Within PBEsol+D3(BJ), AsS3F in Pc (remark: doubtful: it includes the strain energy of another functional's geometry) is found to have a formation enthalpy of -0.42 eV/atom. Within HSE06@PBE, KCNS in Pbcm, no. 57 is found to have a calculated energy gap of 5.14 eV. Pt7Co in Fm-3m was studied in HISS, where its calculated energy gap equals 0.00 eV. Within vdW-DF-C09, CaMg2Au2 in I4/mmm is found to have a formation enthalpy of -0.59 eV/atom. Within r²SCAN+rVV10, CoMgK2H6 in P-3m1, no. 164 (7.5 GPa) is found to have a calculated energy gap of 0.00 eV. Ga2In2B4AsP7 in P1, no. 1 (P1 ordering, 32% unlike pairs) was studied in HSE, where its cell volume per atom equals 16.7 Å³ per atom. titanium diselenide (TiSe2) in R-3m, no. 166 was studied in DFT-LDA, where its density of states within about 0.2 eV of the Fermi energy equals 0.314 states/eV per atom. Within HSEsol, Rh3Co4Ru in Cm is found to have a net spin moment of 1.56 μB per atom. Within HSE06+D3, C30H18 in P21/c, no. 14 (2 GPa) is found to have a calculated Eg (direct) of 3.136 eV and a reciprocal of the direction-averaged inverse hole effective mass of 1.033 m_0. Within r²SCAN, Cr2TaMoC4 in Pmm2 (+0.75% uniaxial strain along [010]) is found to have a cell volume per atom of 9.7 Å³ per atom. ScSbIn2O6 in R3, no. 146 was studied in GGA-PBEsol, where its effective mass of electrons equals 0.69 m_0. Y4AsP2Se in P2/m, no. 10 was studied in GGA-PBEsol, where its formation enthalpy equals -1.78 eV/atom.